Calculations on the 121Sb Mössbauer parameters of Sr11Sb10 (space group I4/mmm) with r²SCAN+rVV10 yield a mean isomer shift against InSb of 0.35 mm/s.